Q: What does DFT-LDA give for a neutral Ge antisite on the Sn site in ordered Ge0.875Sn0.125 [Pmn21] (32-atom cell, Ge-rich) (remark: doubtful: it includes the strain energy of another functional's geometry)?
A: The defect formation enthalpy ΔHf is 0.42 eV.